* gallium aluminum sulfide (GaAlS3) (space group Cc), biaxially strained by -0.75% in the (001) plane: r²SCAN first-shell Al bond distance (max.) 2.301 angstrom, lattice strain Δd/d0 of the (001) planes 0.268 %
* Ga3Al3Sb3Bi2As (space group Cm), under an applied pressure of 4.5 GPa: GGA-PBE first-shell Al bond distance (max.) 2.698 angstrom, volume strain εV -7.988 %
* strontium aluminum hafnium oxide (SrAl2HfO6) (space group Imm2), biaxially strained by +3% in the (100) plane: GGA-PBE first-shell Al bond distance (max.) 2.186 angstrom, lattice strain Δd/d0 of the (100) planes -1.618 %
* CoNiAl2 intermetallic (space group Cmcm), biaxially strained by +2% in the (001) plane: GGA-PBE first-shell Al bond distance (max.) 2.920 angstrom, lattice strain Δd/d0 of the (001) planes -1.229 %
* AlGa3B2N6 (space group Cm), under an applied pressure of 5 GPa: r²SCAN first-shell Al bond distance (max.) 1.876 angstrom, volume strain εV -2.079 %
* monoclinic aluminum niobate (space group C2/m), biaxially strained by -1.5% in the (001) plane: GGA-PBE first-shell Al bond distance (max.) 2.019 angstrom, lattice strain Δd/d0 of the (001) planes 1.013 %
* GaAlAs2 (space group Cm), -1.6% uniaxial strain along [100]: GGA-PBEsol first-shell Al bond distance (max.) 2.457 angstrom, average lateral strain 0.359 %
* In2GaAlSb4 (space group Pmm2), -3% uniaxial strain along [010]: r²SCAN first-shell Al bond distance (max.) 2.690 angstrom, average lateral strain 0.750 %
* Al3In3As2Sb4 (space group Cm), ε_[001] = +1.5%, uniaxial: GGA-PBE first-shell Al bond distance (max.) 2.798 angstrom, average lateral strain -0.401 %
* scandium gallium aluminum nitride (ScGa2AlN4) (space group Pm), ε_[010] = -2%, uniaxial: GGA-PBE first-shell Al bond distance (max.) 1.940 angstrom, average lateral strain 0.516 %
* GaAlIn3Y3N8 (space group Cm), ε_[001] = +1.2%, uniaxial: DFT-LDA first-shell Al bond distance (max.) 2.406 angstrom, average lateral strain -0.331 %
* monoclinic GaAlO3 (space group C2/m), -2% biaxial strain in the (001) plane: GGA-PBEsol first-shell Al bond distance (max.) 1.793 angstrom, lattice strain Δd/d0 of the (001) planes 1.299 %
* gallium aluminum arsenide (Ga4AlAs5) (space group Imm2), ε_[010] = +1.5%, uniaxial: r²SCAN first-shell Al bond distance (max.) 2.468 angstrom
* IrCo2Al intermetallic (space group Immm), ε_[100] = -0.5%, uniaxial: GGA-PBEsol first-shell Al bond distance (max.) 2.489 angstrom, average lateral strain 0.172 %
* In2Ga2AlN5 (space group Imm2), +1% biaxial strain in the (001) plane: GGA-PBEsol first-shell Al bond distance (max.) 1.923 angstrom, lattice strain Δd/d0 of the (001) planes -1.193 %
* scandium aluminum oxide (ScAl3O6) (space group Cm), biaxially strained by -0.5% in the (100) plane: GGA-PBE first-shell Al bond distance (max.) 2.139 angstrom, lattice strain Δd/d0 of the (100) planes 0.399 %
* gallium aluminum arsenide (Ga2AlAs3) (space group Imm2), biaxially strained by +0.8% in the (001) plane: GGA-PBEsol first-shell Al bond distance (max.) 2.467 angstrom, lattice strain Δd/d0 of the (001) planes -0.778 %
* Al3In3Sb3PAs2 (space group Cm), under an applied pressure of 1.5 GPa: GGA-PBEsol first-shell Al bond distance (max.) 2.664 angstrom, volume strain εV -2.562 %
* AlIn2P2Sb (space group Imm2), biaxially strained by -3% in the (001) plane: GGA-PBEsol first-shell Al bond distance (max.) 2.600 angstrom, lattice strain Δd/d0 of the (001) planes 3.196 %
* NiCu2Al intermetallic (space group Cmmm): GGA-PBE first-shell Al bond distance (max.) 2.716 angstrom
* Al6PAs5 (space group Pm), biaxially strained by -3% in the (001) plane: r²SCAN first-shell Al bond distance (max.) 2.452 angstrom, lattice strain Δd/d0 of the (001) planes 1.540 %
* alumotantite (aluminum tantalate), biaxially strained by -1.6% in the (010) plane: GGA-PBEsol first-shell Al bond distance (max.) 1.923 angstrom, lattice strain Δd/d0 of the (010) planes 1.359 %
* Al3InP2As2 (space group Pmm2), under an applied pressure of 1.5 GPa: r²SCAN first-shell Al bond distance (max.) 2.441 angstrom, volume strain εV -1.832 %
* Al2Zn3Ge3N8 (space group Cmm2): GGA-PBEsol first-shell Al bond distance (max.) 2.002 angstrom
* Al4P2AsSb (space group Pmm2), ε_[010] = +1%, uniaxial: GGA-PBEsol first-shell Al bond distance (max.) 2.626 angstrom, average lateral strain -0.266 %
* In2Ga2AlSb5 (space group Imm2), +1.5% biaxial strain in the (001) plane: GGA-PBE first-shell Al bond distance (max.) 2.726 angstrom, lattice strain Δd/d0 of the (001) planes -1.478 %
* copper cobalt aluminum oxide (CuCo2AlO4) (space group C2/m), biaxially strained by +1.5% in the (001) plane: GGA-PBEsol first-shell Al bond distance (max.) 1.884 angstrom, lattice strain Δd/d0 of the (001) planes -1.473 %
* RuCuAl4 intermetallic (space group P2_1/m), ε_[001] = +3%, uniaxial: GGA-PBEsol first-shell Al bond distance (max.) 3.128 angstrom
* AlInAsN (space group Pmm2), biaxially strained by -1.5% in the (001) plane: GGA-PBE first-shell Al bond distance (max.) 1.897 angstrom, lattice strain Δd/d0 of the (001) planes 1.533 %
* AlGa2SbAs2 (space group Cm), biaxially strained by +2% in the (001) plane: r²SCAN first-shell Al bond distance (max.) 2.674 angstrom, lattice strain Δd/d0 of the (001) planes -1.409 %
* gallium aluminum antimonide (GaAl4Sb5) (space group Imm2), ε_[010] = +2%, uniaxial: GGA-PBEsol first-shell Al bond distance (max.) 2.688 angstrom, average lateral strain -0.523 %
* yttrium scandium aluminum nitride (YSc2AlN4) (space group Cm), biaxially strained by -0.75% in the (100) plane: r²SCAN first-shell Al bond distance (max.) 2.157 angstrom, lattice strain Δd/d0 of the (100) planes 0.294 %